Ir8Li3HgGe4 [I4/mmm] by r2SCAN+SOC (remark: doubtful) -> N(E) within ~0.4 eV of EF 0.246 states/eV per atom